Simulation summary

1. Ga3Ni4SnSr2 in #21, thallium atom occupying a gallium lattice site (TlGa) (4-fold site), 1/9 substitution: mBEEF DOS within ~0.4 eV of E_F 0.546 states/eV per atom
2. Ni6CuGe in P-6m2, Pt substituting for Ni (site 1 of 2), 1 in 18: DFT (r2SCAN) DOS within ~0.4 eV of E_F 0.932 states/eV per atom, electron spin polarization in an energy window around E_F -51.65 %, total magnetic moment per cell 7.048 Bohr magnetons, maximum atom-resolved spin moment 0.505 Bohr magnetons
3. In4Y3 in #148, zinc atom occupying an indium lattice site (ZnIn) (8-fold site), 1/16 substitution: DFT-PBEsol DOS within ~0.4 eV of E_F 0.635 states/eV per atom
4. AlLa2Si in #26, neutral lanthanum vacancy (VLa) (15-fold site), 32-atom supercell: DFT-PBEsol DOS within ~0.4 eV of E_F 0.909 states/eV per atom
5. NiAg2CuO4 in P2/m, Fe substituting for Ni, 1 in 4: hybrid DFT (HSE06) DOS within ~0.4 eV of E_F 0.005 states/eV per atom, total magnetic moment per cell 6 Bohr magnetons, maximum atom-resolved spin moment 1.945 Bohr magnetons
6. cubic Laves phase Cr2Nb, lead atom occupying a niobium lattice site (PbNb), 1/8 substitution: hybrid DFT (HSE06) DOS within ~0.4 eV of E_F 0.566 states/eV per atom
7. Cd2SnSiAs4 in I-42m, neutral Si-on-As antisite, 32-atom cell: DFT (r2SCAN) DOS within ~0.4 eV of E_F 0.197 states/eV per atom
8. GaMg14Sn in #187, neutral nitrogen interstitial defect (N_i), 32-atom supercell: hybrid DFT (HSE06) DOS within ~0.4 eV of E_F 0.348 states/eV per atom